## gaseous BiO, name: bismuth monoxide
binary-encounter-Bethe (BEB) theory on G0W0 levels//ωB97X-D3(BJ) results
remark: not checked against measurements
electron impact energy at maximum σ_ion: 64 eV

## bare NiAl(110), ordered monolayer of the carboxylic acid C7H5F9O2 (R-COOH → RCOO* + ½ H2, R = 1H,1H,2H,2H-perfluorohexyl)
optB88-vdW on rev-vdW-DF2 geometries results
remark: this kind of calculation missed its lab check
packing density with the lowest energy per molecule among 2.47, 2.89 and 3.46: 2.89 molecules/nm²

## hexagonal gallium mononitride, Ge–Be complex (Ge_Ga–Be_Ga), lowest-energy configuration for each charge state
DFT-r2SCAN results
remark: not checked against measurements
lowest eigenvalue of the elastic dipole tensor in charge state 0 (positive for lattice expansion): -10.5 eV
median of the three elastic dipole tensor eigenvalues for the defect with charge 0 (positive when the crystal tends to expand): -10.2 eV
maximum eigenvalue of the elastic dipole tensor Pij for q = 0 (positive = expansive): -9.3 eV

## non-crystalline In-Ga oxide of metal composition In:Ga = 1:2, O atom (bonded to 1 In and 3 Ga at 1.92 to 2.23 Å), quenched structure 8, no defects
LAK on r2SCAN geometries results
remark: such values missed their lab check; a learned potential made the glass
C_Q (e²qQ/h) of ¹⁷O: -1.95 MHz

## alpha-quartz silicon(IV) oxide, Tc-for-Si substitution, net spin moment: 3 μB for charge 0, 4 μB for charge -1
DD-r2SCAN results
remark: such values missed their lab check
Franck–Condon energy EFC in final charge state 0, from the ground-state geometry of initial charge state -1: 1.79 eV
Huang–Rhys factor S for relaxation in charge state 0 from the geometry of charge state -1: 77
1D effective phonon energy ħΩ, charge 0, 0/-1 CCD: 20 meV
Franck–Condon energy EFC in final charge state -1, from the ground-state geometry of initial charge state 0: 1.72 eV
Huang–Rhys factor S for relaxation in charge state -1 from the geometry of charge state 0: 60
1D effective phonon energy ħΩ, charge -1, 0/-1 CCD: 24 meV

## gas-phase protolysis Sc(Me-amd)Cp2 + HCl → Sc(Me-amd)CpCl + CpH, Me-amd: N,N'-dimethylacetamidinate
ωB97M-V//ωB97X-D3(BJ) results
remark: this method missed its lab check on activation energies; a lower saddle may exist
singlet TS enthalpy relative to isolated reactants (T = 298 K): 39.2 kJ mol⁻¹

## bare AlN(10-10), surface N atom (bonded to 3 Al, and to Si of the adsorbate; 0.2 Å above the adsorbate-free surface's top heavy atom; one of 2 alike) beside reacted Si2Cl6 (split into Cl4Si2 (on Al and N) and 2 × Cl (on Al)), coverage 1.08 per nm²
PBEsol ΔSCF on r2SCAN+rVV10 geometries results
remark: its lab check passed, but had no case like this; other products may be lower
N 1s binding energy (referenced to the vacuum level of the adsorbate-free surface, calibrated to one measured line): 402.86 eV
XPS chemical shift of N 1s from the substrate component: 1.50 eV

## adsorbed Mo monomer on compressively strained Al(111) (1.5%, biaxial)
transition-state theory on r2SCAN+rVV10 results
remark: not checked against measurements; a lower site may have been missed; functionals disagree on its spin
rate constant k_hop(25 °C) per path, easiest direction: 8e+10 s⁻¹

## CoAl (space group Pm-3m), randomly placed Al vacancies, 2.8 per 100 lattice sites, or 6% of the Al sites, begun with parallel moments
r2SCAN on PBEsol geometries results
remark: this functional tends to overestimate metals' moments
DOS at EF: 0.22 states/(eV atom)

## CH₃O adsorbed on Ru(0001) precovered with 1.3 dmpd per nm², 1.59 nm² cell, dmpd: 2,4-dimethylpentadienyl
rev-vdW-DF2 results
adsorbate net charge from Bader charge analysis: -0.50 e
adsorption-induced work function change: -0.24 eV
highest harmonic vibrational frequency of the adsorbate: 2992 cm^-1

## hydroxylated m-HfO₂(1̄11) with terminal and bridging OH coverages of 2.3 and 2.3 nm⁻², Cl atom (in Cl2OV; bonded to V) of the adsorbed product of the step O-H* + VOCl3 → O-VOCl2* + HCl, θ = 0.76 nm⁻²
r2SCAN ΔSCF on r2SCAN+rVV10 geometries results
remark: not checked against measurements; the product may have lower forms
Cl 2p3/2 core-level shift (CLS) from the line of Cl bound to V in gas-phase VOCl₃: -2.74 eV
initial-state contribution to the Cl 2p3/2 core-level shift relative to Cl bonded to V in gas-phase VOCl₃: -1.47 eV
screening contribution to the Cl 2p3/2 binding energy shift with respect to Cl bound to V in gaseous VOCl₃: -1.27 eV

## diamond cubic Si (space group Fd-3m), Ge on Si's site next to Te on Si's site, charge 0, atom: Te with 3 Si at 2.63 to 2.66 Å and 1 Ge at 2.76 Å, part of the defect
r2SCAN ΔSCF results
remark: such values missed their lab check, which had only other elements; one k-point can split like atoms by about 0.3 eV; less sure, as charge may have moved towards the hole
ΔEB(Te 3d) relative to Te_Si (q = +2): -1.29 eV
final-state relaxation contribution to the Te 3d BE shift (reference: Te on the Si sublattice at charge +2): -0.18 eV

## protonolysis reaction CrO₂Cl₂(g) + N₂H₄(g) → CrO₂(NH₂NH)Cl(g) + HCl(g)
CCSD(T)//ωB97X-D3(BJ) results
remark: the same calculation in ωB97M-V missed its lab check on activation energies; its basis overbinds saddles with such heavy atoms, so the barrier is probably too low
singlet TS enthalpy relative to isolated reactants (T = 298 K): 8.8 kJ mol⁻¹

## the aqueous cleavage of the Si-Ge bond of SiH2(OH)-GeH3 (a cluster model of SiGe) by NH2O⁻, 3 further explicit waters, etchant at 1 mol/L, associative path
ωB97M-V/SMD//B3LYP-D4 results
remark: this method missed its lab check
relative free energy of the product complex (PC) at 25 °C, with the sum of the isolated reactants set to zero: -100.2 kJ mol⁻¹

## non-crystalline Ga-Zn oxide of metal composition Ga:Zn = 2:1, O atom (bonded to 2 Ga and 1 Zn; 3.84 Å from the defect) at an O vacancy (charge +2; the missing O was bonded to 3 Ga; nearest metals Ga at 2.3 Å, Ga at 2.4 Å, Ga at 2.7 Å, Zn at 2.9 Å and Ga at 3.1 Å)
HSE06 on r2SCAN geometries results
remark: such values missed their lab check; a learned potential made the glass; includes a lasting rearrangement of the glass
C_Q (e²qQ/h) of ¹⁷O: -4.98 MHz

## clean β2(2×4) reconstruction of InAs(001), reaction Ga(C2H5)3(g) → Ga(C2H5)2* + C2H5* (dissociative adsorption) at the two atoms of one dimer (bare As and bare As), top-dimer site, 2.96 nm² simulation cell
rev-vdW-DF2//r2SCAN+rVV10 results
remark: r2SCAN+rVV10 missed its lab check on barriers
Ea from the adsorbed state: 1.06 eV
apparent activation energy (TS relative to the separated reactants): 0.26 eV
Ea,rev: 1.68 eV
overall energy barrier (largest rise from any state to a later one): 1.06 eV

## polar orthorhombic (Pca21) Hf₀.₂₅Zr₀.₇₅O₂ with Ca on 6.25% of the cation sites and compensating vacancies on 3.12% of the O sites, zero external stress, one Zr₂₃Hf₇Ca₂O₆₂ SQS supercell, one domain, index 1 for the long axis and 3 for the polar axis, pointing along P relative to fluorite
DFT-HSE06 results
remark: not checked against measurements
piezoelectric constant e33: -0.96 C m⁻²
piezoelectric constant e31: -1.26 C m⁻²
piezoelectric constant e32: -1.56 C m⁻²
piezoelectric constant e15: -0.24 C m⁻²
piezoelectric constant e24: 0.52 C m⁻²

## adsorbate-free Rh (111) facet, C atom (bonded to 3 H and C; one of 2 alike) of intact adsorbed HNEt2, θ = 1.01 nm⁻²
r2SCAN on r2SCAN+rVV10 geometries results
initial-state Bader charge of C (no core hole): -0.01 e
C Bader charge (core-hole state, incl. hole charge): -1.11 e
screening electrons gained by the adsorbate with the core hole (Bader count, which overstates charge transfer): 0.37
difference between the highest and lowest initial-state C 1s shifts of like atoms: 0.14 eV

## gas-phase protonolysis TS for BF₂CH₃ + HF → BF₃ + CH₄, reaction path with 2S+1 = 1
ωB97X-D3(BJ) results
imaginary frequency magnitude: 1193 cm^-1
B–H bond length (additional bond between the reactants): 1.51 Å
MBO(B–H) for the additional bond between reactants 1 and 2: 0.14
Hirshfeld partial charge summed over the first reactant's atoms: -0.03 e

## the product complex of the gas-phase ligand exchange Hf(N(CH3)2)4 + SiH(CH3)3 → HfH(N(CH3)2)3 + Si(CH3)3(N(CH3)2), singlet
PW6B95-D3(BJ)//ωB97X-D3(BJ) results
remark: not checked against measurements
enthalpy change from the free reactants at 298 K: -5.9 kJ mol⁻¹

## forward step from cyclo[CH₂CH₂CH₂CH₂CH₂CH₂CH₂CH₂]* to cyclo[CH₂CH₂CH₂CH₂CH₂CH₂CH₂CH]* + H* on the Al/Cu-terminated (101) surface of θ-CuAl₂
optB88-vdW//rev-vdW-DF2 results
remark: the same calculation in rev-vdW-DF2 missed its lab check
activation barrier relative to the adsorbed reactant: 1.61 eV
transition-state energy referenced to the vapor-phase reactant: 0.98 eV

## zinc-blende gallium monoarsenide (space group F4̄3m), Ga–Ga complex (Ga_As–Ga_As), charge 0, spin 1, about Cs symmetry, nucleus: As with 4 Ga at 2.44 to 2.46 Å, 4.11 Å from the atom with the most spin, mean of 2 alike
PBEsol on HSE06 geometries results
remark: the ground state is unsure; not a gapped ground state in this method; the isotropic part lacks core polarization; in a test radical the isotropic part was over 25% off the all-electron value
Fermi contact hyperfine constant of ⁷⁵As: 14.2 MHz
axial component T of the As-75 hyperfine tensor (A∥ = a_iso + 2T): 6.46 MHz

## uncoated MgO(100) substrate, ordered monolayer of the sulfonic acid C4H10O3S (R-SO3H → RSO3* + H*, R = butyl, H* on a surface anion), 3.79 × 10¹⁴ molecules/cm², 1 per cell
rev-vdW-DF2 results
remark: not checked against measurements
monolayer formation energy per molecule from the uncoated substrate and the vapor (negative values favorable): -1.93 eV
reaction energy per unit area relative to the uncoated surface and gas-phase molecules (negative = favorable): -7.3 eV/nm²

## bare CoSi2(111), ending in a Si-Co-Si trilayer, ordered monolayer of the phosphonic acid C4H11O3P (R-PO(OH)2 → RPO3H* + ½ H2, R = butyl), 3.28 molecules per nm², 2 per cell
optB88-vdW on rev-vdW-DF2 geometries results
remark: not checked against measurements; noisy by about 0.05 eV
φ (uncoated substrate): 5.31 eV

## clean (110) face of SnO₂ in the rutile structure, Cl atom (bonded to Sn of the surface) of reacted SiMe3Cl (split into C3H9Si (on O) and Cl (on Sn)), θ = 0.78 nm⁻²
HSE06 ΔSCF on r2SCAN+rVV10 geometries results
remark: not checked against measurements; other products may be lower
ΔBE(Cl 2p3/2) relative to gas-phase (CH3)3SiCl (Cl bonded to Si): -0.96 eV

## Ge(110) surface with all other sites capped by H, band of the symmetric B-H stretch of BH2 bonded to two Ge (one mode per cell) at the reacting site after the step B2H6(g) → BH3* + BH3(g) (at two bonded surface atoms (bare Ge and bare Ge)), cell area 1.4 nm²
rev-vdW-DF2 results
remark: not checked against measurements; the product may have lower forms
out-of-plane IR intensity per cell: 13 km/mol

## burnt lime (CaO) (space group Fm3̄m), tensile loading in the [111] direction, uniaxial stress state
RPBE results
remark: past the first instability in r2SCAN
true stress σ at a tensile strain of 50%: 43.1 GPa

## gaseous SiMe2(OH), name: hydroxodimethylsilicon
G0W0@ωB97X-D3(BJ)//ωB97X-D3(BJ) results
remark: not checked against measurements
EB of occupied level 1 (numbered from the HOMO, degenerate levels grouped): 7.6 eV
EB of occupied level 2 (numbered from the HOMO, degenerate levels grouped): 10.9 eV
EB of occupied level 3 (numbered from the HOMO, degenerate levels grouped): 11.2 eV
EB of occupied level 4 (numbered from the HOMO, degenerate levels grouped): 12.3 eV
EB of occupied level 5 (numbered from the HOMO, degenerate levels grouped): 12.7 eV
EB of occupied level 6 (numbered from the HOMO, degenerate levels grouped): 13.1 eV

## ZnInGaO4 (space group R3m), interstitial As, ordered model, charge +3, no free-carrier scattering, 1e20 defects/cm³, averaged over directions
PBEsol (partly with r2SCAN force constants) + T-matrix and Boltzmann transport results
remark: the same calculation in r2SCAN missed its lab check on dopants that give free carriers; the defect's scattering is probably a little low; the real, disordered material conducts heat much less well; rough, as an atom is too loosely held to be harmonic
lattice thermal conductivity at 300 K with defect scattering from force-constant changes only (defect mass neglected): 11.3 W/m-K

## ordered Ga₀.₂₅Al₀.₇₅P (space group P4̄3m), H interstitial, atomically ordered alloy, growth limit most favourable to defect formation, hydrogen chemical potential of -0.71 eV measured from the element
r2SCAN with HSE06 band edges results
remark: a lower state may be missing; not checked against measurements
formation energy at the VBM for charge state +1: 0.81 eV
formation energy at the VBM for charge state -1: 3.58 eV
defect formation energy with EF halfway between the VBM and CBM: 1.96 eV

## beta-gallium sesquioxide, S-for-O substitution, 3-coordinate O site, mean O–Ga bond length 1.91 Å, spin-only moments 0 μB (charge +2) and 1 μB (charge +1)
DD-r2SCAN + one-dimensional multiphonon theory with HSE06 coupling results
remark: a lower electronic state was found; one charge is never the lowest (negative U); one vibration describes it poorly; from an extrapolated curve; other routes probably dominate; such values missed their lab check badly, and real capture can be far faster
direct non-radiative multiphonon capture cross-section for electrons at 300 K, defect initially in charge state +2: 2.5e-14 cm²

## C2H6 adsorbed on bare In0.5Ga0.5As(110), coverage 0.69 per nm², intact
r2SCAN+rVV10 results
remark: the alloy is an ordered stand-in
slab deformation energy: 0.00 eV
E(adsorbate in adsorbed geometry) − E(relaxed free adsorbate): 0.01 eV
interaction energy of adsorbate and substrate frozen in their adsorbed geometries: -0.31 eV
nonlocal vdW term of the adsorption energy: -0.17 eV